DFT results

FeSi in Pm-3m, +2% biaxial strain in the (110) plane; CHGNet 0.3.0 (machine-learned potential); strain energy Es: 5.227 meV per atom; ⟨σ∥⟩ (tension positive): 3.244 GPa
cubic MgS₂ in Pa3̄, +2% (001) biaxial strain; evGW@r2SCAN; calculated smallest valence-to-conduction band gap at the same k-point: 4.849 eV